r2SCAN gives RuSc$_{2}$C$_{2}$ (space group P4/mbm) an energy of formation of -0.51 eV per atom. r2SCAN shifted to the HSE06 gap predicts that PtCuSbS$_{3}$ (space group P2$_{1}$2$_{1}$2$_{1}$) has a computed onset above band gap of 0.16 eV, an onset of direct absorption at 10 per μm of 1.66 eV, a direct absorption at 589 nm of 36 per μm and an efficiency of an ideal solar cell 0.5 μm thick by direct absorption of 28.9 %. r2SCAN gives NiCo$_{6}$Y$_{12}$ (space group Im-3) an elastic constant (C11) of 74.7 GPa, an elastic constant (C12) of 39.3 GPa and an elastic constant (C44) of 25.3 GPa. r2SCAN gives VPaSiO$_{6}$ (space group P312) an energy above hull of 95 meV/atom, a cohesive energy of 6.80 eV/atom, a density of 6.82 g/cm³ and a formation energy with spin-orbit coupling of -3.172 eV/atom.